Calculated properties

crystal, symmetry, method, Raman scattering efficiency of the strongest peak in the 1500–3000 cm⁻¹ range [10⁻⁹ per cm and steradian]
CdB2H8, I41/acd, r2SCAN+rVV10, 285.3
IrSrH7, P212121, r2SCAN+rVV10, 1481.6
β-KBH4, -, r2SCAN+rVV10, 222.8
GaLiH4, I41/a, r2SCAN+rVV10, 1853.8